First-principles data

Task: estimate the DFT-HSE06 result for a Sc dopant on a Ti site (Sc_Ti) in Cu4RhTi (space group F-43m) (1 out of 4).
Answer: substitution energy E_sub -0.77 eV

Task: estimate the DFT-r2SCAN result for a Fe dopant on a Cu site (Fe_Cu) in AlCuTe2 (space group I-42d) (1 out of 8).
Answer: substitution energy E_sub 0.95 eV

Q: What does DFT-HSE06 give for a Mn dopant on a Ti site (Mn_Ti) (6-fold site) in Nb3Ti3Si4 (space group Amm2) (1 out of 9) (remark: doubtful: it includes the strain energy of another functional's geometry)?
A: The substitution energy E_sub is 2.38 eV.

Q: What does r2SCAN+rVV10 give for a Pd dopant on a Co site (Pd_Co) (5-fold site) in Co2YGe2 (space group Cmme) (1 out of 12)?
A: The substitution energy E_sub is -0.79 eV.

Q: What does MACE-MPA-0 (machine-learned potential) give for a S dopant on an O site (S_O) (next to 3 Ga) in Ga2InScO6 (space group Cm) (1 out of 18)?
A: The substitution energy E_sub is 1.96 eV.

Task: estimate the DFT-r2SCAN result for an Ag dopant on a Cu site (Ag_Cu) (site 3 of 3) in Cu5Si2S7 (space group P1) (1 out of 10).
Answer: substitution energy E_sub 0.59 eV

Task: estimate the DFT-r2SCAN result for Bi substituting for Se (4-fold site) in CsYZnSe3 (space group Cmcm) (1 in 18) (remark: doubtful).
Answer: substitution energy E_sub 3.49 eV

Task: estimate the DFT-HSE06 result for a Ga dopant on an In site (Ga_In) in InAsS4 (space group I-4) (1 out of 5) (remark: doubtful: it includes the strain energy of another functional's geometry).
Answer: substitution energy E_sub -0.25 eV